- YB₂C₂(116) in I4/mcm, tetragonal: DFT (r2SCAN) workfunction 2.88 eV
- Rh2IrTe3 in P63/mmc, (10-13) surface: r2SCAN+rVV10 workfunction 4.65 eV
- WTc₄Si₃(111) in I4/mcm, tetragonal: DFT (r2SCAN) workfunction 4.56 eV
- Pt₄Zn₃Ga(011) in Pmmm, orthorhombic: r2SCAN+rVV10 workfunction 5.09 eV
- Ta₂IrAl₃(101̄0) in P6₃/mmc, hexagonal: DFT (r2SCAN) workfunction 4.03 eV
- L10 PtHg(100): DFT (PBEsol) workfunction 4.53 eV
- La₄ThPo₅(001) in I4/m, tetragonal: DFT (r2SCAN) workfunction 2.61 eV
- Ta6PtAl in Pm-3, (321) surface: DFT (r2SCAN) workfunction 3.96 eV
- Ba₂CdNbO₆(100) in Fm3̄m, cubic: DFT (r2SCAN) workfunction 3.99 eV
- Ni₂BeAl(110) in Fm3̄m, cubic, NSP calculation: DFT (r2SCAN) workfunction 4.95 eV
- CrNi(101) in P4/mmm, tetragonal: DFT (r2SCAN) workfunction 4.69 eV
- V₂ReH(116) in I4̄m2, tetragonal: DFT (r2SCAN) workfunction 4.09 eV